Calculated properties

Crystal	Space group	Method	Bulk modulus [GPa]
DyNiSn	P-62m	r2SCAN meta-GGA	104
BaPd(IO$_{3}$)$_{4}$	P1	r2SCAN meta-GGA	22